Relaxed structures from a DFT study of interstitial H near the interface of amorphous Al2O3 on monolayer MoS2

They can include metastable forms and reference structures, such as a clean host or a free molecule. Learned potentials proposed many of the starting structures, and made any amorphous part.

A periodic cell (Al60H9Mo16O94S32, charge -1), relaxed in r2SCAN+rVV10:
211
Lattice="12.6898 0 0 0 10.9897 0 0 0 19.6064" pbc="T T T"
S 0.583 1.536 1.545
S 3.783 1.516 1.494
S 6.95 1.516 1.51
S 10.111 1.516 1.506
S 2.189 4.261 1.515
S 5.369 4.254 1.506
S 8.527 4.251 1.52
S 11.703 4.258 1.495
S 0.6 7.002 1.471
S 3.792 6.995 1.483
S 6.956 6.997 1.516
S 10.102 7.007 1.497
S 2.203 9.746 1.493
S 5.373 9.75 1.5
S 8.529 9.754 1.504
S 11.669 9.752 1.503
Mo 2.192 0.602 3.045
Mo 2.193 6.101 3.04
Mo 11.706 6.098 3.039
Mo 0.586 8.831 3.029
Mo 3.792 8.821 3.044
Mo 5.361 0.594 3.06
Mo 8.53 0.593 3.068
Mo 11.695 0.592 3.064
Mo 3.776 3.343 3.064
Mo 6.948 3.341 3.081
Mo 10.121 3.348 3.069
Mo 0.601 3.364 3.082
Mo 5.362 6.082 3.064
Mo 8.537 6.08 3.071
Mo 6.953 8.838 3.064
Mo 10.109 8.837 3.068
S 0.6 1.511 4.618
S 3.769 1.502 4.606
S 6.942 1.503 4.631
S 10.121 1.512 4.623
S 2.195 4.288 4.617
S 5.354 4.254 4.631
S 8.539 4.252 4.642
S 11.707 4.29 4.604
S 0.602 7.013 4.598
S 3.773 7.003 4.613
S 6.946 7.004 4.622
S 10.126 7.006 4.617
S 2.181 9.728 4.556
S 5.358 9.75 4.617
S 11.71 9.746 4.614
S 8.531 9.753 4.632
H 1.921 10.609 6.499
H 8.174 6.981 6.753
H 3.199 2.351 7.21
O 2.224 2.643 7.242
H 9.202 2.437 7.262
O 11.234 3.606 7.333
O 2.237 10.905 7.365
O 10.458 9.209 7.586
O 4.684 2.047 7.689
O 11.568 6.651 7.66
O 8.409 6.925 7.692
O 12.281 0.68 7.809
O 0.662 8.95 7.827
O 9.47 1.809 7.942
O 6.566 4.589 8.024
O 0.978 5.383 8.014
Al 1.312 1.319 8.108
O 3.752 4.801 8.053
Al 11.906 4.968 8.101
Al 10.127 7.617 8.122
O 2.643 7.607 8.244
Al 11.9 9.929 8.187
Al 11.347 2.168 8.292
Al 5.154 3.627 8.345
Al 0.69 7.196 8.256
Al 2.072 4.045 8.397
Al 2.44 9.406 8.429
O 4.481 9.914 8.394
Al 5.093 0.635 8.65
Al 7.038 6.107 8.637
O 5.523 7.152 8.573
Al 3.854 6.432 8.714
O 0.439 2.767 8.995
O 6.759 1.145 9.116
Al 8.47 1.516 9.386
Al 5.442 8.752 9.353
O 2.269 1.132 9.588
O 11.475 4.911 9.845
O 9.997 7.307 9.819
O 0.168 7.375 9.969
O 11.915 9.952 9.976
O 9.298 0.16 10.145
O 10.889 2.057 10.067
O 5.094 3.368 10.118
O 2.46 3.769 10.094
O 6.816 9.394 10.187
O 2.088 9.685 10.192
O 7.519 6.251 10.346
O 4.774 0.573 10.451
O 3.567 6.189 10.462
Al 1.422 2.376 10.573
O 7.937 2.668 10.649
Al 11.429 6.524 10.699
Al 11.173 0.353 10.821
Al 6.096 1.972 10.792
Al 3.031 0.209 10.912
Al 11.518 3.494 10.871
O 4.586 8.582 10.883
Al 0.499 8.916 10.884
Al 3.85 4.464 11.027
Al 8.152 10.178 11.02
Al 8.84 7.227 11.29
O 0.165 0.889 11.369
Al 3.345 7.566 11.61
O 9.097 8.913 11.747
Al 5.528 9.983 11.745
O 0.333 3.266 11.791
Al 6.779 5.701 11.851
O 6.973 0.192 11.983
O 10.177 6.348 11.993
O 2.513 1.714 12.082
Al 8.7 3.191 12.128
O 5.253 4.965 12.128
O 1.693 7.98 12.113
O 10.369 3.734 12.203
O 12.48 5.75 12.246
O 11.972 8.48 12.296
O 3.811 10.412 12.377
O 5.803 2.311 12.544
O 10.571 10.913 12.491
O 2.754 4.419 12.552
O 7.641 4.401 12.797
O 7.617 6.892 12.821
Al 0.669 1.554 12.916
Al 10.43 9.182 12.988
Al 0.89 4.451 13.071
Al 0.407 7.215 13.108
O 8.713 1.841 13.234
Al 10.844 5.219 13.198
O 6.068 9.095 13.217
O 3.943 7.125 13.276
Al 3.11 2.753 13.542
Al 5.959 3.857 13.547
Al 6.965 1.28 13.588
Al 10.22 1.086 13.746
O 1.335 0.069 13.804
Al 3.08 10.865 13.853
Al 3.304 5.597 13.998
O 11.899 1.612 14.1
O 1.387 2.879 14.077
O 1.51 5.862 14.132
Al 4.821 8.366 14.195
O 4.234 3.944 14.347
O 12.072 4.374 14.332
Al 7.857 5.91 14.341
O 9.2 8.915 14.331
O 9.646 5.686 14.388
O 3.694 1.358 14.598
O 12.101 7.109 14.623
O 6.213 5.295 14.71
Al 7.377 9.247 14.713
O 6.854 0.003 14.822
O 6.662 2.668 14.775
O 3.571 9.51 14.89
O 11.612 9.735 14.881
Al 0.178 10.929 15.119
O 9.751 0.479 15.276
Al 12.551 2.869 15.426
O 5.958 8.251 15.527
Al 0.075 5.628 15.661
O 3.694 5.954 15.791
Al 9.997 6.741 15.841
Al 12.422 8.334 15.932
Al 9.89 9.708 15.935
H 8.652 3.663 15.981
Al 4.928 4.619 15.963
O 8.207 6.558 16.059
O 0.469 1.304 16.238
O 1.054 9.621 16.171
Al 4.125 1.593 16.329
O 0.816 4.119 16.407
O 8.132 9.658 16.447
Al 7.065 2.738 16.494
Al 2.799 9.593 16.471
O 11.095 5.524 16.565
O 0.941 7.025 16.59
O 10.712 8.191 16.589
Al 7.023 0.063 16.677
O 10.896 2.765 16.679
O 3.693 3.261 16.74
Al 9.883 1.318 16.798
O 5.754 1.403 16.888
Al 9.932 4.253 16.976
O 3.012 0.303 17.09
O 6.305 4.253 17.076
Al 2.634 6.68 17.083
O 8.167 1.474 17.193
Al 5.511 8.167 17.235
O 3.584 8.238 17.315
Al 2.221 3.939 17.471
Al 7.401 5.699 17.454
O 10.527 10.817 17.503
Al 1.392 0.889 17.647
O 5.863 9.896 17.695
O 6.204 6.836 18.026
O 8.822 4.911 18.141
H 11.309 10.684 18.062
O 2.582 5.42 18.243
H 5.258 10.377 18.269
O 1.741 2.466 18.442
O 0.451 10.871 18.673
H 0.804 10.126 19.162
H 1.29 2.58 19.291

A periodic cell (Al60H9Mo16O94S32, charge -1), relaxed in r2SCAN+rVV10:
211
Lattice="12.6898 0 0 0 10.9897 0 0 0 19.6064" pbc="T T T"
S 3.582 1.675 1.508
S 6.752 1.675 1.511
S 9.919 1.674 1.522
S 1.978 4.413 1.538
S 5.161 4.417 1.509
S 8.334 4.42 1.511
S 11.515 4.416 1.514
S 0.407 7.164 1.489
S 3.586 7.157 1.503
S 6.749 7.167 1.517
S 9.912 7.176 1.509
S 2.008 9.908 1.514
S 5.169 9.91 1.515
S 8.333 9.915 1.517
S 11.475 9.917 1.526
S 0.377 1.694 1.591
Mo 0.39 8.994 3.048
Mo 1.997 0.76 3.068
Mo 5.166 0.757 3.067
Mo 8.331 0.757 3.075
Mo 11.494 0.75 3.092
Mo 0.399 3.524 3.116
Mo 3.578 3.503 3.076
Mo 6.748 3.505 3.073
Mo 9.923 3.513 3.074
Mo 5.164 6.243 3.071
Mo 8.335 6.249 3.069
Mo 1.994 6.255 3.062
Mo 11.51 6.257 3.054
Mo 3.59 8.984 3.066
Mo 6.754 8.999 3.077
Mo 9.913 9.002 3.084
S 3.585 1.664 4.618
S 6.745 1.674 4.633
S 9.912 1.682 4.634
S 2.003 4.44 4.645
S 5.163 4.413 4.635
S 8.334 4.419 4.634
S 11.494 4.456 4.628
S 0.405 7.171 4.614
S 3.579 7.159 4.629
S 6.747 7.163 4.631
S 9.929 7.166 4.621
S 1.98 9.891 4.576
S 5.163 9.917 4.631
S 8.332 9.918 4.644
S 11.511 9.904 4.636
S 0.405 1.669 4.65
H 2.064 10.582 6.546
H 8.397 6.849 6.675
H 9.223 2.164 7.212
H 3.27 2.276 7.271
O 2.296 2.583 7.286
O 11.331 3.503 7.352
O 2.369 10.854 7.426
O 11.668 6.562 7.64
O 8.557 6.792 7.627
O 10.591 9.125 7.586
O 12.399 0.609 7.81
O 4.733 1.947 7.774
O 0.798 8.868 7.797
O 9.55 1.62 7.936
O 6.63 4.465 7.906
O 1.076 5.301 8.007
O 3.852 4.713 8.088
Al 12.001 4.882 8.107
Al 10.237 7.535 8.121
Al 1.399 1.261 8.158
Al 0.803 7.113 8.235
Al 12.037 9.842 8.179
Al 11.391 2.045 8.277
O 2.755 7.508 8.255
Al 5.248 3.53 8.379
Al 2.175 3.99 8.438
Al 2.595 9.312 8.426
O 4.601 9.786 8.435
Al 7.147 5.976 8.517
O 5.636 7.038 8.547
Al 5.149 0.513 8.7
Al 3.981 6.349 8.725
O 6.821 0.935 9.125
O 0.528 2.732 9.074
Al 8.536 1.288 9.374
Al 5.673 8.641 9.352
O 2.355 1.099 9.633
O 10.131 7.242 9.828
O 11.583 4.852 9.853
O 0.293 7.293 9.94
O 7.254 9.029 9.875
O 10.983 1.921 10.045
O 12.066 9.873 9.964
O 2.596 3.742 10.142
O 9.414 0.005 10.203
O 5.262 3.32 10.179
O 7.688 5.968 10.184
O 2.211 9.614 10.171
O 4.81 0.473 10.526
O 3.756 6.144 10.494
Al 1.555 2.361 10.615
O 8.021 2.468 10.593
Al 11.571 6.463 10.738
Al 11.28 0.226 10.843
Al 11.668 3.372 10.787
Al 3.039 0.144 10.945
Al 6.203 1.841 10.867
O 4.815 8.575 10.917
Al 0.645 8.819 10.852
Al 8.222 9.968 10.976
Al 3.995 4.412 11.096
Al 8.902 7.109 11.193
O 0.26 0.828 11.399
Al 3.529 7.538 11.613
Al 6.907 5.418 11.671
O 0.438 3.222 11.813
O 9.157 8.775 11.856
Al 5.43 10.026 11.893
O 6.997 10.987 11.885
Al 8.817 3.029 12.034
O 10.281 6.321 12.038
O 2.592 1.689 12.133
O 10.478 3.61 12.096
O 1.852 7.916 12.079
O 12.61 5.733 12.241
O 12.131 8.382 12.237
O 5.339 4.924 12.256
O 3.705 10.321 12.427
O 7.706 6.696 12.523
O 10.739 10.716 12.534
O 5.868 2.188 12.639
O 7.666 4.147 12.609
O 2.886 4.351 12.618
Al 0.761 1.544 12.922
Al 10.577 8.938 12.946
O 8.817 1.68 13.147
Al 0.977 4.432 13.079
Al 10.856 5.064 13.128
Al 0.569 7.192 13.118
O 4.001 7.069 13.313
O 5.864 9.152 13.364
Al 3.218 2.716 13.608
Al 10.33 0.955 13.694
Al 7.073 1.29 13.673
Al 6.176 3.913 13.708
O 1.376 0.078 13.876
Al 3.084 10.814 13.942
Al 3.402 5.545 14.019
O 11.98 1.58 14.085
O 1.462 2.881 14.12
O 1.607 5.805 14.162
Al 8.053 6.338 14.247
H 7.848 8.013 14.204
O 12.137 4.412 14.28
O 9.537 5.154 14.316
Al 4.689 8.322 14.32
O 4.368 3.927 14.499
O 9.972 8.375 14.531
O 3.744 1.291 14.673
O 12.424 7.311 14.7
O 6.917 2.689 14.837
O 6.629 5.415 14.823
Al 7.122 9.223 14.825
O 6.82 0.012 14.867
O 3.434 9.435 15
O 11.781 9.884 15.15
Al 0.235 0.124 15.179
O 9.753 0.436 15.216
Al 12.539 2.938 15.381
Al 0.158 5.755 15.652
O 5.77 8.334 15.68
O 3.678 5.95 15.829
Al 10.164 7.201 15.923
Al 9.855 4.508 15.99
Al 10.089 9.798 16.011
O 10.743 2.926 16.144
O 8.523 6.61 16.072
Al 12.603 8.487 16.094
O 0.494 1.439 16.311
Al 4.421 4.397 16.281
O 8.238 9.642 16.323
Al 4.111 1.478 16.428
O 11.101 5.738 16.361
O 0.699 4.191 16.463
O 1.141 9.807 16.515
Al 9.851 1.471 16.638
Al 7.044 2.808 16.61
Al 7.104 0.074 16.7
Al 7.12 5.562 16.682
O 1.052 7.087 16.733
Al 2.874 9.567 16.666
O 3.369 3.048 16.792
O 8.345 4.149 16.829
O 5.759 1.377 16.935
O 10.974 8.404 16.929
O 5.918 4.143 17.055
O 8.177 1.483 17.154
Al 2.698 6.65 17.189
O 3.071 0.264 17.268
Al 5.547 8.126 17.386
O 10.543 0.1 17.506
O 3.644 8.199 17.507
Al 1.978 3.824 17.599
Al 1.349 0.757 17.681
O 6.288 6.668 17.793
O 6.05 9.844 17.835
H 11.29 0.016 18.117
O 2.705 5.26 18.207
H 5.546 10.324 18.503
O 1.56 2.367 18.557
H 0.31 9.998 18.826
O 0.351 10.956 18.864
H 1.025 2.385 19.369

A periodic cell (Al60H9Mo16O94S32, charge -1), relaxed in r2SCAN+rVV10:
211
Lattice="12.6898 0 0 0 10.9897 0 0 0 19.6064" pbc="T T T"
S 3.574 1.599 1.501
S 6.745 1.597 1.499
S 9.918 1.595 1.509
S 1.981 4.339 1.534
S 5.156 4.34 1.502
S 8.329 4.342 1.497
S 11.514 4.339 1.497
S 0.41 7.088 1.478
S 3.585 7.082 1.495
S 6.744 7.088 1.504
S 9.91 7.099 1.492
S 2.008 9.83 1.508
S 5.164 9.833 1.504
S 8.329 9.839 1.501
S 11.483 9.844 1.506
S 0.372 1.605 1.584
Mo 11.508 6.182 3.037
Mo 0.39 8.917 3.039
Mo 1.995 0.681 3.063
Mo 5.161 0.679 3.058
Mo 8.326 0.68 3.061
Mo 11.491 0.671 3.085
Mo 0.397 3.446 3.101
Mo 3.575 3.425 3.072
Mo 6.745 3.427 3.061
Mo 9.92 3.437 3.058
Mo 1.993 6.18 3.054
Mo 5.162 6.167 3.064
Mo 8.332 6.173 3.054
Mo 3.59 8.907 3.061
Mo 6.751 8.922 3.063
Mo 9.914 8.927 3.064
S 0.401 1.594 4.641
S 3.581 1.586 4.614
S 6.743 1.596 4.621
S 9.907 1.607 4.62
S 5.163 4.337 4.628
S 8.333 4.344 4.619
S 1.996 4.365 4.635
S 11.492 4.381 4.606
S 0.4 7.094 4.603
S 3.578 7.082 4.623
S 6.75 7.088 4.62
S 9.924 7.091 4.606
S 1.979 9.812 4.574
S 5.164 9.838 4.622
S 8.332 9.84 4.626
S 11.508 9.824 4.623
H 1.978 10.611 6.551
H 8.354 6.97 6.768
H 9.17 2.158 7.138
H 3.264 2.349 7.274
O 2.288 2.649 7.301
O 11.363 3.569 7.329
O 2.326 10.908 7.405
O 10.557 9.185 7.641
O 11.658 6.631 7.68
O 8.53 6.913 7.718
O 12.383 0.662 7.808
O 4.748 2.051 7.754
O 0.772 8.931 7.835
O 9.531 1.708 7.908
O 6.653 4.58 8.028
O 1.081 5.374 8.024
O 3.865 4.807 8.087
Al 12.008 4.945 8.104
Al 1.391 1.319 8.167
Al 11.366 2.1 8.229
Al 10.238 7.596 8.188
Al 12.013 9.905 8.201
Al 0.794 7.181 8.278
O 2.748 7.598 8.283
Al 5.256 3.619 8.405
Al 2.198 4.069 8.429
O 4.568 9.906 8.447
Al 2.555 9.401 8.457
Al 7.136 6.099 8.622
O 5.629 7.158 8.591
Al 5.181 0.631 8.694
Al 3.967 6.434 8.753
O 6.853 1.083 9.113
O 0.503 2.769 9.103
Al 8.56 1.437 9.392
Al 5.547 8.745 9.398
O 2.385 1.13 9.623
O 11.58 4.9 9.842
O 10.116 7.285 9.898
O 10.932 1.978 9.987
O 0.271 7.355 9.984
O 12.037 9.93 9.986
O 2.6 3.776 10.117
O 9.389 0.087 10.173
O 5.232 3.378 10.191
O 6.924 9.361 10.249
O 2.19 9.685 10.216
O 7.627 6.226 10.32
O 4.878 0.573 10.502
O 3.697 6.188 10.502
Al 1.577 2.39 10.606
O 8.021 2.608 10.632
Al 11.722 3.385 10.725
Al 11.263 0.317 10.815
Al 11.552 6.483 10.757
Al 3.138 0.192 10.947
Al 6.207 1.944 10.883
O 4.686 8.572 10.926
Al 0.617 8.892 10.892
Al 3.967 4.473 11.097
Al 8.254 10.145 11.093
Al 8.941 7.2 11.329
O 0.233 0.915 11.361
Al 3.459 7.549 11.667
O 0.465 3.271 11.797
Al 6.853 5.643 11.789
Al 5.642 9.97 11.787
O 9.186 8.884 11.864
O 7.07 0.197 12.011
O 10.522 3.637 12.038
O 2.616 1.719 12.104
Al 8.828 3.158 12.072
O 10.263 6.316 12.111
O 1.798 7.968 12.133
O 5.332 4.988 12.231
O 12.585 5.753 12.228
O 12.084 8.456 12.29
O 3.917 10.391 12.419
O 10.699 10.859 12.498
O 2.823 4.459 12.576
O 5.911 2.299 12.658
O 7.712 4.352 12.697
O 7.746 6.832 12.753
Al 0.776 1.562 12.9
Al 10.59 9.145 13.034
Al 1.006 4.474 13.056
Al 10.939 5.026 13.115
Al 0.495 7.211 13.125
O 8.866 1.805 13.161
O 6.217 9.055 13.227
O 4.03 7.137 13.362
Al 3.207 2.736 13.594
Al 10.358 1.077 13.706
Al 7.138 1.271 13.66
Al 6.107 3.839 13.706
O 1.421 0.05 13.772
Al 3.16 10.841 13.887
O 12.023 1.606 14.062
O 1.477 2.908 14.098
Al 3.373 5.611 14.071
Al 8.093 5.781 14.145
O 1.555 5.92 14.149
Al 4.936 8.404 14.212
O 12.187 4.403 14.283
O 9.637 4.878 14.325
O 4.292 4.002 14.357
O 9.505 8.687 14.483
O 3.697 1.323 14.646
O 12.118 7.212 14.64
O 7.036 2.666 14.83
O 6.551 5.269 14.845
Al 7.52 9.173 14.812
O 3.678 9.511 14.94
O 11.747 9.807 14.911
O 6.992 10.936 14.857
Al 0.309 0.003 15.12
O 9.805 0.478 15.215
Al 12.622 2.893 15.368
O 6.057 8.267 15.543
Al 0.082 5.706 15.642
H 5.115 2.715 15.741
O 8.454 6.644 15.736
Al 10.123 7.195 15.78
O 3.644 5.775 15.902
Al 9.93 4.403 16.044
Al 12.581 8.42 15.975
Al 10.095 9.858 16.034
O 0.551 1.361 16.239
O 10.839 2.88 16.209
Al 4.499 4.157 16.216
O 1.183 9.681 16.213
Al 4.219 1.582 16.407
O 11.026 5.742 16.387
O 0.674 4.189 16.462
Al 2.927 9.595 16.535
O 8.321 9.651 16.468
Al 7.004 2.775 16.632
O 1.003 7.063 16.587
Al 7.144 0.036 16.733
Al 9.893 1.463 16.673
Al 7.109 5.543 16.668
O 8.379 4.191 16.815
O 10.945 8.402 16.776
O 3.252 3.057 16.953
O 5.822 1.225 17.095
Al 2.664 6.638 17.139
O 3.083 0.275 17.192
O 8.227 1.493 17.171
O 5.966 4.182 17.186
Al 5.608 8.107 17.242
O 3.674 8.178 17.329
O 10.655 0.074 17.47
Al 1.461 0.92 17.665
Al 1.919 3.943 17.677
O 6.416 6.728 17.759
O 6.046 9.768 17.786
H 11.443 10.966 18.037
O 2.454 5.428 18.344
H 5.433 10.313 18.292
O 1.414 2.473 18.596
O 0.47 10.919 18.7
H 0.604 9.975 18.787
H 0.793 2.436 19.341

A periodic cell (Al60H9Mo16O94S32, charge -1), relaxed in r2SCAN+rVV10:
211
Lattice="12.6898 0 0 0 10.9897 0 0 0 19.6064" pbc="T T T"
S 3.671 1.594 1.55
S 6.837 1.593 1.545
S 10.014 1.591 1.545
S 5.249 4.334 1.544
S 8.422 4.339 1.534
S 11.613 4.338 1.531
S 0.509 7.088 1.52
S 3.677 7.079 1.536
S 6.837 7.087 1.542
S 10.004 7.098 1.53
S 8.423 9.835 1.54
S 0.475 1.602 1.621
S 2.079 4.329 1.575
S 2.1 9.829 1.552
S 5.256 9.834 1.553
S 11.576 9.833 1.553
Mo 2.091 0.676 3.11
Mo 5.255 0.677 3.109
Mo 8.423 0.674 3.099
Mo 11.589 0.666 3.118
Mo 0.493 3.443 3.139
Mo 3.669 3.421 3.119
Mo 6.841 3.425 3.104
Mo 10.017 3.437 3.091
Mo 2.088 6.173 3.095
Mo 5.255 6.162 3.103
Mo 8.427 6.169 3.091
Mo 11.604 6.18 3.072
Mo 0.487 8.914 3.087
Mo 3.681 8.904 3.105
Mo 6.846 8.919 3.104
Mo 10.006 8.922 3.106
S 10.011 1.606 4.646
S 11.587 4.382 4.64
S 0.495 7.087 4.645
S 10.021 7.085 4.642
S 2.077 9.81 4.631
S 0.494 1.591 4.679
S 3.672 1.585 4.666
S 6.843 1.595 4.666
S 5.259 4.336 4.67
S 8.432 4.342 4.658
S 2.088 4.36 4.68
S 3.673 7.075 4.663
S 6.843 7.082 4.656
S 5.259 9.831 4.666
S 8.426 9.837 4.668
S 11.6 9.822 4.666
H 1.994 10.749 6.619
H 8.432 6.847 6.704
H 8.855 1.693 6.936
H 3.232 2.365 7.35
O 11.414 3.538 7.292
O 2.254 2.662 7.419
O 2.268 10.984 7.518
O 4.739 2.149 7.737
O 11.661 6.582 7.679
O 8.565 6.875 7.661
O 10.578 9.174 7.704
O 12.305 0.706 7.816
O 9.352 1.607 7.752
O 6.645 4.651 7.861
O 0.756 8.966 7.909
Al 11.105 2.039 8.035
O 3.844 4.87 8.054
O 1.081 5.383 8.072
Al 12.022 4.884 8.167
O 2.723 7.627 8.186
Al 10.238 7.559 8.178
Al 12.008 9.938 8.249
Al 1.275 1.387 8.287
Al 0.756 7.185 8.276
Al 5.263 3.732 8.353
O 4.585 9.972 8.395
Al 2.224 4.123 8.482
Al 7.115 6.143 8.545
O 5.598 7.183 8.505
Al 2.571 9.414 8.45
Al 5.175 0.703 8.639
Al 3.952 6.5 8.706
O 6.843 1.127 9.095
O 0.555 2.859 9.257
Al 5.664 8.809 9.263
Al 8.575 1.459 9.382
O 7.282 9.154 9.637
O 2.136 1.045 9.796
O 10.73 1.995 9.774
O 11.585 4.771 9.887
O 10.118 7.189 9.87
O 0.198 7.326 9.982
O 12.08 10.031 10.051
O 9.349 0.074 10.174
O 5.342 3.638 10.162
O 2.739 3.856 10.167
O 7.586 6.146 10.252
O 2.395 9.507 10.281
O 4.752 0.872 10.377
O 3.635 6.37 10.467
O 8.018 2.629 10.588
Al 1.71 2.546 10.684
Al 11.839 3.128 10.692
Al 11.078 0.341 10.808
Al 6.163 2.08 10.758
Al 11.51 6.349 10.753
O 4.895 8.703 10.856
Al 0.438 8.829 10.933
Al 8.164 9.993 10.851
Al 3.197 0.243 10.954
Al 3.989 4.689 11.171
Al 8.905 7.093 11.239
O 12.482 1.286 11.418
Al 3.277 7.949 11.424
Al 6.845 5.566 11.736
O 9.083 8.795 11.741
O 0.601 3.394 11.854
O 6.994 10.915 11.884
Al 8.861 3.11 12.029
O 10.598 3.458 12.05
O 10.174 6.136 12.049
O 1.584 8.115 12.15
Al 5.6 9.824 12.059
O 2.591 1.748 12.151
O 5.324 5.027 12.34
O 12.529 5.763 12.275
O 11.869 8.384 12.284
O 3.924 10.426 12.42
O 10.625 10.798 12.513
O 5.984 2.242 12.558
O 7.727 4.292 12.649
O 7.742 6.763 12.679
O 2.897 4.553 12.76
Al 0.702 1.665 12.909
Al 10.373 9.096 12.933
O 3.811 7.405 13.038
O 8.826 1.721 13.086
Al 1.037 4.561 13.142
Al 10.949 4.907 13.075
Al 0.349 7.257 13.162
O 6.212 8.847 13.35
Al 7.133 1.224 13.588
O 1.35 0.054 13.699
Al 10.326 1.045 13.702
Al 3.19 2.721 13.679
Al 6.132 3.783 13.69
Al 3.085 10.736 13.9
Al 3.329 5.957 14.027
O 11.991 1.59 14.122
Al 8.143 5.729 14.059
O 1.478 6.1 14.144
O 1.469 2.913 14.171
O 12.198 4.406 14.33
O 9.651 4.774 14.309
Al 4.904 8.117 14.302
O 9.424 8.722 14.448
O 4.475 3.657 14.496
O 3.637 1.217 14.687
O 11.975 7.215 14.72
O 6.993 2.589 14.792
O 6.64 5.2 14.795
Al 7.481 9.139 14.818
O 6.968 10.904 14.773
H 4.728 6.588 14.868
O 3.623 9.409 14.94
O 11.702 9.831 15.037
Al 0.263 0.017 15.09
O 9.755 0.499 15.229
Al 12.592 2.876 15.42
Al 0.012 5.69 15.711
O 8.482 6.607 15.666
Al 10.153 7.164 15.749
O 6.051 8.397 15.662
O 3.231 5.522 15.914
Al 9.897 4.373 16.05
Al 12.502 8.442 16.046
Al 10.037 9.858 16.039
Al 4.38 4.218 16.169
O 1.162 9.658 16.225
O 0.552 1.325 16.261
O 10.805 2.856 16.263
Al 4.06 1.385 16.414
O 10.981 5.695 16.44
O 0.643 4.151 16.519
Al 2.893 9.468 16.533
O 8.268 9.677 16.469
Al 7.061 0.031 16.649
Al 7.023 2.765 16.558
Al 7.088 5.513 16.565
Al 9.831 1.446 16.701
O 0.894 7.046 16.683
O 5.73 1.309 16.835
O 8.332 4.154 16.807
O 10.849 8.387 16.815
O 3.335 2.946 16.877
O 5.88 4.089 16.998
O 8.142 1.465 17.175
Al 2.538 6.546 17.215
O 3.038 0.141 17.255
O 3.62 8.05 17.345
Al 5.585 8.088 17.295
O 10.561 0.066 17.521
Al 1.963 3.838 17.632
Al 1.389 0.769 17.684
O 6.341 6.63 17.7
O 5.961 9.803 17.821
H 11.353 10.946 18.075
O 2.443 5.299 18.408
H 5.487 10.255 18.527
O 1.512 2.352 18.568
O 0.384 10.835 18.749
H 0.481 9.888 18.859
H 0.969 2.364 19.373
